1. InBe$_2$Zr$_2$(301) surface [P4/mbm]: r2SCAN meta-GGA surface energy per unit area 2.03 J/m²
2. InMgGd(11$\bar{2}$1) surface [P$\bar{6}$2m]: r2SCAN meta-GGA surface energy per unit area 1.02 J/m²
3. tungsten hexaazide [P$\bar{3}$]: r²SCAN+rVV10 mass density 2.68 g cm⁻³, energy relative to competing phases 672 meV per atom, E$_{coh}$ per atom 4.44 eV per atom
4. Sc$_3$O [P6$_3$22]: DFT (PBEsol) mass density 3.63 g cm⁻³, energy relative to competing phases 48 meV per atom, D(E$_F$) 1.44 per eV per atom